Simulation summary

Q: What does DFT-r2SCAN give for Sc6CSe2 in No. 14?
A: The electronic DOS at the Fermi energy is 0.85 per eV per atom.

Task: estimate the r²SCAN+rVV10 shifted to the HSE06 gap result for KLuGeS3 in No. 11.
Answer: calculated onset energy in excess of the band gap E_g 0.13 eV, direct-transition absorption onset at α = 10 × 10⁴ cm⁻¹ 2.61 eV, direct optical absorption coefficient α at λ = 589 nm 4.5 per μm and maximum theoretical PV efficiency for a 0.5-micrometer-thick absorber (direct absorption only) 22.6 %

Task: estimate the DFT-r2SCAN result for TaPd12Sn3 in No. 123.
Answer: Fermi-level DOS projected onto Ta 5d orbitals (per eV per Ta atom) 0.23, Fermi-level DOS projected onto Pd 4d orbitals (per eV per Pd atom) 0.10, Fermi-level DOS projected onto Sn 5s orbitals (per eV per Sn atom) 0.005 and Fermi-level DOS projected onto Sn 5p orbitals (per eV per Sn atom) 0.27

Q: What does DFT-r2SCAN give for Zr4NiAg in No. 124?
A: The small-sphere absorption in water over the 400–700 nm range is 17 μm²/μm³ and the small-sphere absorption in water over the 700–1350 nm range is 3.9 μm²/μm³.

Task: estimate the DFT-r2SCAN result for Gd3ScO6 in No. 36.
Answer: ⟨V_Bader⟩(Gd) 14.6 Å^3, ⟨V_Bader⟩(Sc) 9.6 Å^3 and ⟨V_Bader⟩(O) 14.6 Å^3

Task: estimate the r²SCAN+U result for KCeVWO6 in No. 8.
Answer: spacing between the uppermost valence band and the next one of like spin 0.18 eV

Task: estimate the r²SCAN+rVV10 result for RbLaGeSe4 in No. 4.
Answer: 4p orbital population per Rb atom (occupied states) 6.0, centre of gravity of the occupied Rb 4p states with respect to the top of the valence band -10.45 eV, 5d orbital population per La atom (occupied states) 1.7, 4f orbital population per La atom (occupied states) 0.2, centre of gravity of the occupied La 4f states with respect to the top of the valence band -1.08 eV and 4s orbital population per Ge atom (occupied states) 1.2

Task: estimate the DFT-r2SCAN result for ScPt2Cu in No. 123.
Answer: K_0 186 GPa

Q: What does GW (G0W0 from r²SCAN) give for SrTa2V2O11 in No. 8?
A: The calculated E_g (direct) is 4.76 eV, the quasi-particle pole strength at the valence band top is 0.74, the Z_CBM is 0.77, the calculated electronic band gap E_g with SOC included is 4.69 eV and the calculated smallest same-k valence-to-conduction gap with SOC is 4.69 eV.

Task: estimate the r²SCAN+rVV10 result for La4Se2Cl3 in No. 164.
Answer: shortest La–Cl bond length 2.95 Å and shortest La–Se bond length 2.95 Å

Q: What does DFT-r2SCAN give for Nb4CoRh5 in No. 2?
A: The ⟨V_Bader⟩(Nb) is 13.2 Å^3, the ⟨V_Bader⟩(Co) is 12.9 Å^3 and the ⟨V_Bader⟩(Rh) is 16.8 Å^3.

Q: What does DFT-r2SCAN give for SrCdPF in P4/nmm?
A: The principal component of the electric field gradient at the phosphorus site is 1.03 ×10²¹ V/m², the asymmetry parameter η of the P EFG tensor is 0.00, the principal component of the electric field gradient at the fluorine site is -0.191 ×10²¹ V/m² and the asymmetry parameter η of the F EFG tensor is 0.00.

Q: What does DFT-r2SCAN give for PaPtBe in No. 194?
A: The avg. Bader charge (Pa) is 1.67 e, the avg. Bader charge (Pt) is -2.90 e and the avg. Bader charge (Be) is 1.22 e.

Q: What does r²SCAN+rVV10 shifted to the HSE06 gap give for In6Br5Cl in No. 71?
A: The zero-frequency electronic refractive index is 2.68, the optical permittivity ε_opt is 7.18, the refractive index at a wavelength of 589 nm is 2.90, the long-wavelength refractive-index anisotropy is 0.004, the birefringence (λ = 589 nm) is 0.006 and the direct-transition absorption onset at α = 1 × 10⁴ cm⁻¹ is 1.44 eV.

Q: What does r²SCAN+rVV10 give for Rb2KUTe4 in No. 10?
A: The ⟨V_Bader⟩(Rb) is 31.2 Å^3, the ⟨V_Bader⟩(K) is 21.5 Å^3, the ⟨V_Bader⟩(U) is 22.7 Å^3 and the ⟨V_Bader⟩(Te) is 53.8 Å^3.

Task: estimate the DFT-HSE06 result for Co6Be5Ge in No. 65.
Answer: calculated E_g 0.00 eV

Q: What does r²SCAN+rVV10 give for tantalum dioxychloride in No. 63?
A: The formation enthalpy is -2.69 eV per atom.

Q: What does r²SCAN+rVV10 give for Cs2NaSmI6 in No. 225?
A: The principal component of the electric field gradient at the cesium site is 0.00 ×10²¹ V/m², the principal component of the electric field gradient at the sodium site is 0.00 ×10²¹ V/m², the principal component of the electric field gradient at the samarium site is 0.00 ×10²¹ V/m², the principal component of the electric field gradient at the iodine site is 11.4 ×10²¹ V/m², the asymmetry parameter η of the I EFG tensor is 0.00 and the unsigned quadrupole coupling constant (QCC) of I is 189 MHz.

Task: estimate the DFT-r2SCAN result for BaNiIrGa in R3m.
Answer: energy width ΔE of the hyperbolic window 0.00 eV and avg. Im ε_inter for λ from 800 to 2500 nm 37

Q: What does r²SCAN+U shifted to the HSE06 gap give for argentojarosite (AgFe3(SO4)2(OH)6)?
A: The refractive index perpendicular to the c axis at 589 nm is 1.86 and the refractive index at 589 nm for light polarized along c is 1.82.
Experimentally, it has a refractive index of 1.882 (argentojarosite, at 589 nm, in the basal plane) and a refractive index of 1.785 (argentojarosite, at 589 nm, along c).

Task: estimate the r²SCAN+rVV10 result for C12H16Cl4N2Pd in No. 12.
Answer: band gap pressure coefficient -9.2 meV/GPa, calculated band gap volume deformation potential 0.12 eV, calculated direct-gap volume deformation potential a_V 0.13 eV and K 13.0 GPa

Q: What does DFT-r2SCAN give for La2Ni3PtSn4 in No. 115?
A: The N(E_F) with SOC is 0.61 per eV per atom.

Task: estimate the DFT-r2SCAN result for Sc5Rh4Al in P4/mmm.
Answer: electronic DOS at the Fermi energy 0.34 per eV per atom

Q: What does r²SCAN+rVV10 give for Sr6Bi2AsSe in No. 14?
A: The volume is 37.5 Å3/atom.